Calculated properties

TiMoN in I4$_{1}$md, (110) slab, film 7.4 angstroms in thickness | GGA-PBEsol | average nearest-neighbor distance 1.975 Å | z$_{max}$ − z$_{min}$ of the slab's atomic positions 5.983 Å | shortest interatomic distance 1.851 Å
(11-20)-oriented Pb3SSeTe surface in P3m1, #156, t_film = 4.4 Å | HSE | calculated band gap 2.18 eV
Hf$_{4}$ZnSn in C2/m | GGA-PBEsol | mean atomic volume 20.2 Å^3/atom
Bi$_{2}$Se$_{3}$, 2D form | PBE+D3(BJ) | VBM depth below vacuum 5.91 eV